Computed values

When diffusion of tantalum along the Σ3 (111)[1-10] symmetrical tilt grain boundary in body-centered cubic molybdenum is calculated with r²SCAN (remark: this method missed its lab check), the segregation energy from its most stable site in bulk Mo (negative if bound) is 0.03 eV.